First-principles data

[r2SCAN] RbNb(AsO4)2 (C2/m): electron band mass = 1.20 mₑ
[r2SCAN] Na₅HF₄ (R3̄m): electron band mass = 0.57 mₑ
[r2SCAN] monoclinic magnesium tungsten oxide: electron band mass = 2.80 mₑ
[r2SCAN] In₂O₅P (P1̄): electron band mass = 0.67 mₑ
[r2SCAN+rVV10] AcCeLi₂Se₄ (P2/m): electron band mass = 3.20 mₑ
[r2SCAN+rVV10] CdAgRbBr₄ (P2₁/m): electron band mass = 0.35 mₑ
[r2SCAN+rVV10] BePbK₂Br₆ (R3): electron band mass = 0.97 mₑ
[r2SCAN] Bi₂NdNa₃S₆ (C2/m): electron band mass = 0.71 mₑ
[r2SCAN+rVV10] InKSbH (R3m): electron band mass = 0.10 mₑ
[r2SCAN+rVV10] RbIrTe2 (R-3m): electron band mass = 0.27 mₑ
[r2SCAN+rVV10] molybdenum sulfide selenide (P3̄m1): electron band mass = 0.68 mₑ
[r2SCAN+rVV10] RbPSe3 (P3121): electron band mass = 0.52 mₑ
[r2SCAN+rVV10] C₁₀H₆CuN₄NiS₄ (P4₂/mmc): electron band mass = 20.00 mₑ
[r2SCAN] Ba3Sc2O5Te (P4/mmm): electron band mass = 0.61 mₑ
[r2SCAN] Ir₂NaRb₃O₈ (C2/m): electron band mass = 7.90 mₑ
[r2SCAN] gallium(II) sulfide (Pnnm): electron band mass = 0.72 mₑ
[r2SCAN+U] Sr3ScCrO6 (R-3c): electron band mass = 2.40 mₑ
[r2SCAN+rVV10] BiLi₄Cs₂Sb (Pmm2): electron band mass = 0.24 mₑ
[r2SCAN] Cu₂BiGdO₂S₂ (P4mm): electron band mass = 0.30 mₑ
[r2SCAN+rVV10] Sr₈As₃PBr₄ (R3̄m): electron band mass = 0.45 mₑ
[r2SCAN+rVV10] Ag₂BaSiTe₂S₂ (Fmm2): electron band mass = 0.34 mₑ
[r2SCAN] Na3Sr2PaO6 (C2/m): electron band mass = 19.00 mₑ
[r2SCAN] HfNp₃Rb₂O₁₂ (R3̄m): electron band mass = 3.20 mₑ
[r2SCAN+U] Rh₃CoNa₄O₈ (R3̄m): electron band mass = 1.90 mₑ
[r2SCAN+rVV10] AgPdBr4 (C2/c): electron band mass = 2.50 mₑ
[r2SCAN+rVV10] C₁₂H₄Cl₈CrN₂ (C2/c): electron band mass = 6.20 mₑ
[r2SCAN] double perovskite OsInSr₂O₆: electron band mass = 2.70 mₑ
[r2SCAN] Li2SrSiS4 (I-42m): electron band mass = 0.46 mₑ
[r2SCAN+rVV10] SrSnSeS (Pmm2): electron band mass = 0.28 mₑ
[r2SCAN] Lu₂O₄ (C2/m): electron band mass = 3.60 mₑ
[r2SCAN+U] Cr₂YLaO₈ (I4̄m2): electron band mass = 5.20 mₑ
[r2SCAN] Ca2BiO4 (Fd-3m): electron band mass = 1.00 mₑ